cuprite Cu2O, strained +6.75% in shear between [110] and [001] by BEEF-vdW -> average electron effective mass 0.95 m₀; vs measured: unstrained Cu2O (Pn-3m): electron mass 0.99 m_e
MoMn2Ga (space group Fm-3m) by hybrid DFT (HSE06) (remark: doubtful) -> magnetization M 1.45 μB per atom